2H-CuYO2
functional: r2SCAN+U
average volume per atom: 15.3 Å³/atom